First-principles data

Compound & Symmetry & Case & Theory & Result \\
\hline
Li6Mg6In6Te17Se & P1 & - & HSE06 & calculated bandgap 2.49 eV \\
Li$_{2}$Hf$_{3}$Te$_{7}$ & R3, #146 & - & r²SCAN & calculated lowest direct bandgap 0.83 eV \\
Hf2O(AsO4)2 & Cmce & (100) surface & r²SCAN & ionisation energy 7.89 eV \\
Li$_{4}$Ca$_{3}$Si$_{2}$N$_{6}$ & P-1, #2 & - & r²SCAN & compression modulus 99 GPa \\
La5YTi6Sb6O36 & C2 & (011) surface & r²SCAN & surface energy γ 0.99 J/m² \\
Ra4Nb6O13 & I4/mmm & - & PBEsol & ΔE$_{f}$ -2.65 eV/atom \\
Sc3Rh5B2 & P4/mbm & (210) surface & r²SCAN & surface energy γ 2.27 J/m² \\
Re$_{2}$FeNi$_{12}$Ir$_{8}$B$_{6}$ & Fm-3m, #225 & - & r²SCAN & compression modulus 287 GPa \\
Hg2CdZnS4 & P2 & - & r²SCAN & ε$_{∞}$ (r2SCAN) 7.60 \\
Zr$_{2}$IrPd$_{2}$Cd$_{2}$ & I4/mmm, #139 & - & r²SCAN & magnetization M 0.00 Bohr magnetons per atom \\
Lu$_{8}$Zr$_{7}$N$_{6}$ & R-3m, #166 & - & r²SCAN & magnetization M 0.00 Bohr magnetons per atom \\
ordered In$_{0.25}$Ga$_{0.75}$BO$_{3}$ & C2/c, #15 & - & r2SCAN+rVV10 & electron DOS mass 0.53 m_e; valence-band DOS effective mass 9.11 m_e; minimum CB to CB+1 separation ΔE$_{min}$ around the CBM 0.72 eV; electron effective mass in the lightest direction 0.49 m_e; maximum directional electron effective mass 0.65 m_e; energy separation between the CBM and the opposite-spin conduction band edge 0.00 eV \\